Computed values

rutile GeO2 (P42/mnm, tetragonal), (100) plane strained biaxially by +2% / GGA-PBEsol / theoretical bandgap energy 1.30 eV; vs measured: unstrained GeO2 (rutile, P42/mnm): band gap 4.68 eV
CdSnO3 (Cm, monoclinic), (100) plane strained biaxially by +2% / MACE-MPA-0 (machine-learned potential) / strain energy Es 9.372 meV/atom / mean in-plane stress σ∥ (positive = tensile) 5.508 GPa
KBe2BO3F2 (R32, rhombohedral), uniaxial [11-20] strain of +0.8% / GGA-PBEsol / strain energy Es 0.412 meV/atom / uniaxial tensile stress (negative in compression) 1.568 GPa
LiFeZr2F11 (C2/m, monoclinic) / PBE+U / net spin moment 0.27 μB/atom
In6P3As2Sb (P1) / HSE / theoretical bandgap energy 0.47 eV
Ag2Ga3 (P-3m1) / GGA-PBEsol / heat of formation 0.02 eV/atom
In3Ga2N5 (R-3m) / LDA / theoretical bandgap energy 0.00 eV
SnMoS4 (P3m1, trigonal) / SCAN (remark: doubtful: it includes the strain energy of another functional's geometry) / heat of formation -0.46 eV/atom
GeSb2Te4 (I-4m2, tetragonal) / LDA / cell volume per atom 30.2 A^3/atom
ZrSi2O6 (C222, orthorhombic), +3.6% biaxial strain in (001), no Poisson relaxation / PBE0@PBE / theoretical direct band gap 7.531 eV
GaBP2 (R3m) / vdW-DF-C09 / transverse elastic wave velocity in the polycrystal 4.595 km/s / Debye temperature from elastic wave velocities 599.8 K
Ga6AsSb5 (Cm, monoclinic) / MACE-MPA-0 (machine-learned potential) / isotropic shear modulus μ (Hill approximation) 25.85 GPa / Young's modulus (Voigt–Reuss–Hill average) 65.98 GPa / Poisson's ratio (Hill) 0.276 / Vickers hardness (empirical model) 3.904 GPa / longitudinal sound velocity vl (polycrystalline) 3.973 km/s / transverse elastic wave velocity in the polycrystal 2.209 km/s
ZrNbCN (P4/mmm, tetragonal) / GGA-PBE / DOS within ~0.2 eV of EF 0.361 states/eV per atom / mean carrier speed at the Fermi energy 7.836 10⁵ m/s
Pt8Ge3Si5 (Cm, monoclinic) / GGA-PBE (remark: doubtful: it includes the strain energy of another functional's geometry) / heat of formation -0.57 eV/atom
NaInCl4 (R-3m), at 4.5 GPa / GGA-PBEsol / cell length a 4.777 Å / c lattice constant 19.36 Å / mass per unit volume 3.640 g/cm³ / average nearest-neighbor distance ⟨dNN⟩ 2.563 Å / minimum distance from In to its nearest neighbors 2.379 Å / longest In–X distance (X = first-shell neighbor) 2.379 Å
Li2F (P-3m1, trigonal), at the lattice parameters of Ag2F / SevenNet-0 (machine-learned potential) / elastic stiffness constant C11 29.64 GPa / elastic stiffness constant C12 10.53 GPa / elastic stiffness constant C13 2.95 GPa / elastic stiffness constant C33 -8.22 GPa / elastic stiffness constant C44 2.32 GPa